Simulation summary

DFT (PBEsol) gives a 6-atom Rh cluster on α-cristobalite SiO2(101) with 4.9 F per nm² (lowest form found, unreacted with the surface) (remark: the same calculation in r2SCAN+rVV10 missed its lab check; an atom lies within the surface; rests on an intact structure that is metastable against reacting with the surface) an energy to detach one atom as an isolated adatom of 3.03 eV.
r²SCAN+rVV10 gives Rh_3 on Si(111):CH3, one CH3 per outermost Si atom (putative global minimum, unreacted with the surface) (remark: this method missed its lab check; may include a change of the surface itself; an atom lies within the surface; includes the cost of raising sunken adatoms to the surface; rests on an intact structure that is metastable against reacting with the surface) an energy to detach one atom as an isolated adatom of -1.57 eV.
DFT (PBEsol) gives a 4-atom W cluster on TiN(111), with a full layer of O in the places of the next N, and H on one O in three (putative global minimum, unreacted with the surface) (remark: the same calculation in r2SCAN+rVV10 missed its lab check; a much lower form may have been missed; rests on an intact structure that is metastable against reacting with the surface; the program warned about an electronic state; an idealized termination) an energy to detach one atom as an isolated adatom of 2.85 eV.